formula; space group; system; theory; remark; surface formation energy [J m⁻²]
Ca3Mg4Sc; P4/mmm; (110) surface, 5.3 Å film; r²SCAN; -; 0.7
AuIn; P63/mmc; (10-10) surface, 7.4 Å film; HISS+SOC; doubtful: it includes the strain energy of another functional's geometry; 0.7
MoPd2; R-3m; (0001) surface, 6.7 Å film; MEAM (force field); -; 1.1
WPtCu; P4/nmm; (100) surface, 6.9 Å film; GGA-PBEsol; -; 2.8
Fe6Co; R-3; (11-20) surface, 5.2 Å film; DFT-LDA; doubtful: it includes the strain energy of another functional's geometry; 3.7
Ca₅Mg₄Y; P4/mmm, tetragonal; (110)-oriented surface, 5.5 Å film; r²SCAN; -; 0.5
Lu₂TiO₅; Cmcm, orthorhombic; (001)-oriented surface, 15.4 Å film; MACE-MPA-0+D3(BJ) (machine-learned potential); -; 1.7
GaAl₄As₄Sb; I4̄m2, tetragonal; (100)-oriented surface, 8.2 Å film; GGA-PBEsol; -; 0.7
TaCu5; P4/mmm; (110) surface, 5.7 Å film; EAM (force field); -; 1.7
Hf₂Ta₃VC₆; C2/m, monoclinic; (100)-oriented surface, 14.1 Å film; HSE; doubtful: it includes the strain energy of another functional's geometry; 3.7
CdInSbS; R3m, rhombohedral; (112̄0)-oriented surface, 11.0 Å film; DFT-LDA; doubtful: it includes the strain energy of another functional's geometry; 0.4
Sr₂Ta₂O₇; C2/m, monoclinic; (110)-oriented surface, 11.2 Å film; r2SCAN+D3(BJ); -; 0.7
TaCo; Cmcm; (110) surface, 4.2 Å film; EAM (force field); -; 2.1
TaAlB; Cmcm, orthorhombic; (001)-oriented surface, 7.7 Å film; DFT-LDA; doubtful: it includes the strain energy of another functional's geometry; 2.8
MgYNi₂Si₂; P3̄m1, trigonal; (101̄0)-oriented surface, 13.9 Å film; MACE-MPA-0 (machine-learned potential); -; 1.8
Nb₃Au₂; I4/mmm, tetragonal; (110)-oriented surface, 7.2 Å film; GGA-PBEsol; -; 2.0
orthorhombic LaTaO₄; -; (110)-oriented surface, 7.6 Å film; GGA-PBEsol; -; 1.0
Au3Cu2Ge; P4/mmm; (110) surface, 8.8 Å film; HSE; doubtful: it includes the strain energy of another functional's geometry; 0.8
Ag₄CuZn₅; P4/mmm, tetragonal; (110)-oriented surface, 6.3 Å film; GGA-PBEsol; -; 1.2
Co₃PtNi₃; P6₃/m, hexagonal; (101̄0)-oriented surface, 11.5 Å film; r²SCAN; -; 2.3
ScPd₂Cu; I4/mmm, tetragonal; (100)-oriented surface, 6.0 Å film; HSEsol; doubtful: it includes the strain energy of another functional's geometry; 1.8
V-phase Sc₂AlSi₂; -; (100)-oriented surface, 19.6 Å film; HSE; doubtful: it includes the strain energy of another functional's geometry; 1.5
Cu₂TeSe₃; Cc, monoclinic; (010)-oriented surface, 5.7 Å film; PET-OMat-S (machine-learned potential); -; 0.1
InVSe₂; P6̄m2, hexagonal; (112̄0)-oriented surface, 4.9 Å film; PET-OMAD-S (machine-learned potential); -; 0.9
SrAu₃Si₂; C2/m, monoclinic; (100)-oriented surface, 14.6 Å film; GGA-PBEsol; -; 0.9
RaAg2SiSe4; I222; (001) surface, 4.2 Å film; GGA-PBEsol; -; 0.3
Y₅CuIn₄; P4/mmm, tetragonal; (110)-oriented surface, 4.9 Å film; PET-OMat-S (machine-learned potential); -; 0.9
Mg₂ZnS₂Se; Cmc2₁, orthorhombic; (110)-oriented surface, 18.0 Å film; r2SCAN+D3(BJ)-ATM+SOC; doubtful: it includes the strain energy of another functional's geometry; 0.6
CaLa₂Zn; Immm, orthorhombic; (010)-oriented surface, 10.8 Å film; mBEEF; doubtful: it includes the strain energy of another functional's geometry; 0.6
CaIr₂RhAl₄; R3̄m, rhombohedral; (101̄0)-oriented surface, 4.9 Å film; PET-OMat-S (machine-learned potential); -; 1.5
WCoPt₂; I4/mmm, tetragonal; (100)-oriented surface, 3.8 Å film; HSE03; doubtful: it includes the strain energy of another functional's geometry; 2.1
KLi₂F₃; I4/mmm, tetragonal; (100)-oriented surface, 9.4 Å film; GGA-PBEsol; -; 0.4